compound & symmetry & system & method & remark & result \\
\hline
Ta2C & P-3m1, #164 & Be dissolved, chemical potentials bounded by the elemental phases or spontaneous vacancy formation, competing compounds not considered & optB86b-vdW on r2SCAN geometries & not checked against measurements & activation energy for interstitial diffusion at equilibrium under Ta-rich conditions, referenced to the most stable site 3.46 eV; activation energy for interstitial diffusion at equilibrium under C-rich conditions, referenced to the most stable site 3.20 eV \\
Mo3Si & Pm-3n & dissolved Ga, rich limits set by the pure elements or spontaneous vacancies, ignoring other compounds & r²SCAN & not checked against measurements & activation energy for interstitial diffusion at equilibrium under Mo-rich conditions, referenced to the most stable site 8.26 eV; activation energy for interstitial diffusion at equilibrium under Si-rich conditions, referenced to the most stable site 6.94 eV \\
Ni3Si & Pm-3m, #221 & Li dissolved, chemical potentials bounded by the elemental phases or spontaneous vacancy formation, competing compounds not considered & RPBE on r2SCAN geometries & not checked against measurements & activation energy for interstitial diffusion at equilibrium under Ni-rich conditions, referenced to the most stable site 3.33 eV; activation energy for interstitial diffusion at equilibrium under Si-rich conditions, referenced to the most stable site 3.73 eV \\
ZrSi2 & Cmcm, #63 & Ni dissolved, chemical potentials bounded by the elemental phases or spontaneous vacancy formation, competing compounds not considered & optB86b-vdW on r2SCAN geometries & not checked against measurements & activation energy for interstitial diffusion at equilibrium under Zr-rich conditions, referenced to the most stable site 3.15 eV; activation energy for interstitial diffusion at equilibrium under Si-rich conditions, referenced to the most stable site 3.02 eV \\
W2C & P-31m, #162 & Sb dissolved, chemical potentials bounded by the elemental phases or spontaneous vacancy formation, competing compounds not considered & PBEsol on r2SCAN geometries & not checked against measurements; a lower, disordered structure isn't counted; this route is in doubt & activation energy for interstitial diffusion at equilibrium under W-rich conditions, referenced to the most stable site 4.86 eV; activation energy for interstitial diffusion at equilibrium under C-rich conditions, referenced to the most stable site 4.97 eV \\
WN & Pm-3m & dissolved Ca, rich limits set by the pure elements or spontaneous vacancies, ignoring other compounds & optB86b-vdW on r2SCAN geometries & not checked against measurements & activation energy for interstitial diffusion at equilibrium under W-rich conditions, referenced to the most stable site 6.56 eV; activation energy for interstitial diffusion at equilibrium under N-rich conditions, referenced to the most stable site 6.56 eV \\
TiN & Fm-3m, #225 & Os dissolved, chemical potentials bounded by the elemental phases or spontaneous vacancy formation, competing compounds not considered & PBEsol on r2SCAN geometries & not checked against measurements & activation energy for interstitial diffusion at equilibrium under Ti-rich conditions, referenced to the most stable site 7.21 eV; activation energy for interstitial diffusion at equilibrium under N-rich conditions, referenced to the most stable site 9.75 eV \\